amorphous InGaZnO<sub>4</sub>, H atom (neighbours In at 1.78 Å (which has 5 O), In at 2.31 Å (5 O); nearest O at 2.51 and 2.66 Å) at an O vacancy holding one H (charge +1; as H on metal; the missing O was bonded to 1 In, 1 Ga and 1 Zn; nearest metals In at 1.9 Å, Ga at 2.3 Å, Zn at 2.4 Å, In at 2.8 Å and In at 3.4 Å) | LAK on r2SCAN geometries (remark: such values missed their lab check, which had only other elements; a learned potential made the glass) | electric quadrupole coupling constant C_Q of the ²H nucleus: 0.055 MHz | asymmetry parameter of the nuclear quadrupole interaction: 0.33